Compound  Space group  Theory  Result
ScRh2Sn  Fm-3m, cubic  r2SCAN  magnetic moment 0.2 μB/atom
YMgRh4In2  P4/mmm, tetragonal  r2SCAN  electrons per atom (filled shells, Y 4d) 2.1; band centre from the Fermi level (filled shells, Y 4d) -2.81 eV; electrons per atom (filled shells, Rh 4d) 8.5; band centre from the Fermi level (filled shells, Rh 4d) -2.11 eV; electrons per atom (filled shells, In 5s) 1.1; band centre from the Fermi level (filled shells, In 5s) -6.30 eV
Ba7Rh(BO3)6  R-3, rhombohedral  r2SCAN  field gradient Vzz (Rh) -18.2 ×10²¹ V/m²; field gradient's asymmetry (Rh) 0.47; field gradient Vzz (B) 2.56 ×10²¹ V/m²; field gradient's asymmetry (B) 0.30; quadrupole coupling size (B) 2.51 MHz; highest NQR line (B) 1.27 MHz
Na2Ga2Te3S  C2, monoclinic  r2SCAN+rVV10  volume 30 Å³/atom
Y4MnSn8  Pmm2  r2SCAN  states at the Fermi level per eV per atom of its element (Y 4d) 0.43; states at the Fermi level per eV per atom of its element (Mn 3d) 0.53; states at the Fermi level per eV per atom of its element (Sn 5s) 0.037; states at the Fermi level per eV per atom of its element (Sn 5p) 0.24
Sc4HfZr3N8  R-3m  HSE06  computed band gap 0.0 eV
Ba7SrAu3  P3m1, trigonal  r2SCAN+rVV10  formation energy -0.4 eV/atom
Sr2Pd2Pt  C2/c, monoclinic  r2SCAN  nearest neighbours (Pd–Pt) 2.69 Å; nearest neighbours (Sr–Pd) 3.03 Å
Ag2HgCl4  I-42m, tetragonal  r2SCAN+rVV10  distance to the next valence band 0.00 eV
Cs3Rb2KH6  C2/m, monoclinic  r2SCAN+rVV10  electron effective mass 0.51 m_e
Sr4MgZn  P4/mmm  r2SCAN  volume 40 Å³/atom
CoTe2  Pa-3  r2SCAN  mean Bader basin volume (Co) 12.8 Å³; mean Bader basin volume (Te) 26.0 Å³